First-principles data

trigonal TiSnSi$_2$O$_8$ (#143) (P3 order with 100% unlike pairs) was studied in rigid-ion Morse (force field), where its total energy with respect to the P3 configuration with 25% unlike-atom pairs equals -33.62 meV atom⁻¹.